| compound | symmetry | case | theory | remark | result |
|---|---|---|---|---|---|
| amorphous GaZnO_x (Ga/Zn = 1/1) | - | O atom (bonded to 2 Ga and 1 Zn; 3.58 Å from the defect) at an O vacancy (charge 0; the missing O was bonded to 1 Ga and 3 Zn; nearest metals Zn at 1.6 Å, Zn at 1.6 Å, Zn at 1.9 Å, Ga at 2.2 Å and Ga at 3.2 Å) | HSE06 on r2SCAN geometries | such values missed their lab check; a learned potential made the glass | ¹⁷O quadrupolar coupling constant C_Q 4.44 MHz |
| Mo(acac)2* + O* → Mo(acac)* + CH3C(O)2CHC(CH3)O* on Mo(111) | - | acac: acetylacetonate | rev-vdW-DF2 | this method puts whole depositions too far uphill | energy change of the surface reaction, each species adsorbed on its own 0.53 eV |
| GaAs | - | N–Sn complex (N_As–Sn_Ga), charge -1, C3v symmetry, local vibrational mode: the only one, 2-fold degenerate | HSE06 at r2SCAN's lattice | - | harmonic mode frequency ω (64-site supercell, Brillouin zone sampled at one point) 606 cm-1 |
| O vacancy with added 2 H near the interface of amorphous Al2O3 on ZnO(11-20) | - | d_int = 0.5 Å (in a-Al2O3, from interface #1) | HISS | one site in one model; not checked against measurements | total energy gain from adding 2 free H atoms, charge state 0 throughout 5.72 eV |
| amorphous indium gallium zinc oxide with an atomic ratio of In:Ga:Zn = 3:1:1 | - | O atom (bonded to 3 In; 2.97 Å from the defect) at an O vacancy holding one H (charge +1; as H on metal; the missing O was bonded to 1 In and 2 Ga; nearest metals Ga at 1.9 Å, Ga at 2.2 Å, In at 2.8 Å, In at 3.4 Å and In at 3.5 Å) | LAK on r2SCAN geometries | such values missed their lab check; a learned potential made the glass | ¹⁷O quadrupolar coupling constant C_Q 4.02 MHz |
| the aqueous oxidation of the Si-Sn bond of SiF3-SnH3 (a cluster model of SiGeSn) by HO2⁻ | - | 3 further explicit waters, etchant at 1 mol/L, multistep oxidation | ωB97M-V/C-PCM//B3LYP-D4 | this method missed its lab check | Gibbs energy of the seventh transition state relative to the separated reactants (Sn-O forms, Si-Sn breaks, O-O breaks and 3 H transfers, 25 °C) -36.2 kJ/mol |
| V_O with added N near the a-HfO2/a-SiO2 interface | - | d_int = 1.2 Å (in a-HfO2, from interface #1) | HSE | one site in one model | integrated spin density in charge state -1 0.00 μB; nearest-neighbor distance of the N atom, to Hf, charge state -1 2.008 angstrom; intrinsic atomic orbital charge, N atom, q = -1 -0.90 e |
| missing O atom with 2 F atoms added, near the boundary of amorphous HfO2 on amorphous Al2O3 | - | d_int = 0.1 Å (in a-Al2O3, from interface #1) | TASK | one site in one model; includes a wider rearrangement of the stack; involves a charge at which the stack's own anions bond to each other; its depth differs with its charge; the same calculation in HSE06 missed its lab check | (+2/0) charge transition level above the a-HfO2 VBM 0.39 eV |
| orthorhombic Hf0.5Zr0.5O2 thin film between (111)-oriented TiN electrodes, with 5.6 additional oxygen atoms per square nanometer | - | O atom (bonded to 1 Si at 1.86 Å, 2 Hf at 2.19 to 2.43 Å and 2 Ti at 2.42 to 2.43 Å; bonded to the added Si; 1.3 Å outside the electrode's outer plane that the polarization points towards) at Si on Ti's site (in the electrode's outer plane that the polarization points towards) in a stack | LAK ΔSCF on r2SCAN geometries | atoms' shifts narrowly missed their lab check; one small model of the interface; the oxide has a head-to-head domain wall; the shift's zero is unsure by a few tenths of an eV | O 1s XPS shift relative to the mean line of pristine orthorhombic-phase Hf0.5Zr0.5O2, 3 to 5.5 Å from the metal 0.52 eV |
| alpha-Ga2O3 | R-3c | Mg interstitial (Mg_i), charge state +2, free-carrier scattering neglected, defect concentration 1 × 10²⁰ cm⁻³, directionally averaged | PBEsol (partly with r2SCAN force constants) + T-matrix and Boltzmann transport | the same calculation in r2SCAN missed its lab check on dopants that give free carriers; the defect's scattering is probably a little low | kL (T = 200 K) 19.0 W m⁻¹ K⁻¹; kL (T = 400 K) 9.37 W m⁻¹ K⁻¹; kL (T = 600 K) 6.42 W m⁻¹ K⁻¹ |
| amorphous SiO2 of ordinary density, built by bond switching | - | reaction Si-O + HCl → Si-Cl + H-O of one molecule with one Si-O bond, at one 1.61 Å bond picked as typical, with the attacked Si bonded to 4 O, and the leaving O to 2 Si at an angle of 146° to the bond | PBE0-D3(BJ) on r2SCAN+rVV10 geometries | the glass is a bond-switching model | theoretical band gap at Γ of the host cell before the molecule is added 8.31 eV; theoretical zone-centre energy gap of the cell before the neighbouring molecule reacts 7.59 eV |
| monoclinic ZrO2 | P21/c | C on O's site next to Ti on Zr's site, charge +1, spin 1/2, on the O site with 3 Zr at a mean 2.09 Å, about C1 symmetry, nucleus: Zr with 6 O at 2.04 to 2.28 Å and 1 C at 2.69 Å, 2.69 Å from the atom with the most spin | PBEsol on HSE06 geometries | hardly checked against measurements for such a metal; this charge is never the stable one; the isotropic part lacks core polarization | ⁹¹Zr anisotropic hyperfine coupling constant b (A∥ = a + 2b) -1.92 MHz |